Calculated properties

formula & system & functional & remark & isotropic part of the ⁸⁹Y hyperfine tensor [MHz] & anisotropic ⁸⁹Y hyperfine parameter b (A∥ = a + 2b) [MHz] \\
\hline
bixbyite yttria & pair made of hafnium at the yttrium position and fluorine at the oxygen position, charge -1, spin 1/2, on the Y site with 6 O at a mean 2.28 Å, about C1 symmetry, nucleus: Y with 5 O at 2.22 to 2.36 Å and 1 F at 2.32 Å, with the most spin & PBEsol on HSE06 geometries & hardly checked against measurements for such a metal; the orbital term is left out, and may be large; the isotropic part lacks core polarization & -54.9 & -2.81 \\